Calculated properties

crystal; symmetry; functional; electronic DOS in a window of about ±0.4 eV centered on the Fermi energy [states/eV per atom]
PdPt5Te12; C2/m; r2SCAN+D3(BJ); 0.359
Al3Cu8; C2/m; vdW-DF3-opt2; 0.274